Computed values

formula & theory & remark & W$_{sep}$ [J/m^2] & work of adhesion (limited to the metal's work of cohesion) [J/m^2] & wetting angle [deg] \\
\hline
LiNbO$_3$(11$\bar{2}$0)/W(110) interface & r2SCAN+rVV10 & this method failed a lab check: a work of adhesion's change between two substrates & 2.08 & 2.08 & 118 \\